DFT results

Calculations on a neutral Sn interstitial in SnGe15 in P3m1 (48-atom cell, Sn-rich) with LAK (remark: doubtful: it includes the strain energy of another functional's geometry) yield a defect formation energy of 4.82 eV.
Calculations on a neutral Ge vacancy (next to 4 Ge) in Si3Ge5 in P-43m (32-atom cell, Si-rich) with GGA-PBE yield a defect formation energy of 2.73 eV.
Calculations on a (0001) slab of ordered Hf$_{0.2}$Zr$_{0.8}$Se$_2$ in #166 (film 15.0 angstroms in thickness) with GGA-PBE yield an E$_{vac}$ − E$_F$ of 4.73 eV.
With GGA-PBEsol, we obtain for a (001) slab of Rh-Cu compound RhCu$_2$ in #139 (film 21.8 angstroms in thickness) an E$_{vac}$ − E$_F$ of 4.37 eV.
Calculations on Hg2Zn3S4Se in R3m with GGA-PBEsol yield a lowest zone-centre optic mode frequency (negative when imaginary) of 22.59 1/cm.
Calculations on Al$_2$Ga$_2$InSb$_2$As$_3$ in #8 with DFT-LDA yield a cell volume per atom of 25.5 Å3/atom.
Calculations on the (11-20) surface of TlYS2 in R-3m (7.9 Å film) with GGA-PBEsol yield a calculated smallest direct gap of 2.157 eV.
With HSE06@PBE, we obtain for the (010) surface of KLiAu2S2 in Amm2 (8.8 Å film) (remark: doubtful: the cells may differ in a second way, such as a distortion that only some of them made, so their differences needn't come from the stated change) a VBM depth below vacuum of 5.26 eV.
With PBE0@PBE, we obtain for rock-salt CaO a calculated E$_{gap}$ of 6.39 eV. Experimentally, it has a band gap of 6.9 eV (direct, optical).
With GGA-PBE, we obtain for Ag replacing Pt in hafnium platinum silicide HfPtSi in #62 (1 in every 8 substituted) a cell length a of 6.598 angstrom, a lattice constant b of 3.917 angstrom, a c of 7.589 angstrom, a ⟨d⟩ from the doped site to its 4 NNs of 2.557 angstrom and a ΔV/V (per-atom volumes) of 0.715 %.
Calculations on a 2D slab of MoSeTe in #160 (2-layer) with DFT-LDA (remark: doubtful) yield a conduction band minimum below the vacuum level of 4.92 eV.
With SCAN, we obtain for a neutral vacant Se site in AlTlSSe in #160 (28-atom cell, chemical potentials of the pure elements) (remark: doubtful: it includes the strain energy of another functional's geometry) a defect formation energy of 1.82 eV.
Calculations on neutral antisite Sn on the Si sublattice (site 4 of 4) in ordered Sn$_{0.2}$Si$_{0.8}$C in #160 (supercell of 40 atoms) with r²SCAN0 yield a calculated widest DOS gap near the Fermi level E$_F$ of 2.899 eV and a calculated occupied-unoccupied gap of 2.899 eV.
With r²SCAN+D3(BJ), we obtain for the (110) surface of tetragonal SrC2 in I4/mmm (8.7 Å film) a conduction band minimum below the vacuum level of 2.69 eV.
With GGA-PBE, we obtain for Si4Ge3Sn in P3m1 a DOS within ~0.4 eV of E$_F$ of 0.082 states/eV per atom.
With B3LYP, we obtain for Sc replacing Zr in ZrSiC$_2$ in #186 ((0001) biaxial strain ε$_∥$ = +1% (ordered-cell indexing), 12.5% Sc) (remark: doubtful) a total spin moment m$_s$ of the cell of 1 μ_B.
Calculations on the molybdenum aluminum chromium nitride Mo$_4$AlCrN$_6$ in #146 with PET-OMat-S (machine-learned potential) yield a θ$_D$ from the mean sound velocity of 709.6 K.
With GGA-PBEsol, we obtain for ordered Zr$_{0.5}$Ti$_{0.5}$O$_2$ in #88 a cell length a of 4.949 angstrom and a c of 10.41 angstrom.
Calculations on the titanium tungsten oxide TiWO$_5$ in #31 with PET-OMAD-S (machine-learned potential) yield a polycrystalline shear modulus in the Voigt-Reuss-Hill approximation of 51.79 GPa and a Young's modulus (Voigt–Reuss–Hill average) of 139.1 GPa.
Calculations on a (111) slab of L12 Au$_3$Pt (film 4.7 angstroms in thickness) with GGA-PBE (remark: doubtful: the k-mesh, or the interpolation on it, may be too coarse) yield a DOS within ~0.2 eV of E$_F$ of 0.547 states/eV per atom.
With GGA-PBEsol, we obtain for Ti replacing Y in yttrium scandium nitride YSc$_2$N$_3$ in #164 (1 in every 6 substituted) a cell length a of 3.231 angstrom, a c of 15.79 angstrom, a ⟨d⟩ from the doped site to its 6 NNs of 2.179 angstrom and a ΔV/V (per-atom volumes) of -2.493 %.
Calculations on neutral antisite Mo on the Sc sublattice in Sc-Ta-Mo compound ScTaMo$_4$ in #216 (24-atom cell, chemical potentials of the pure elements) with GGA-PBE yield a defect formation energy of 1.48 eV.
With WC, we obtain for a (110) slab of β-CoGa (film 16.3 angstroms in thickness) a calculated E$_{gap}$ of 0.00 eV.
With MACE-MPA-0 (machine-learned potential), we obtain for a 2D slab of In$_6$Te$_3$Se$_2$S a heat of formation of -0.44 eV/atom.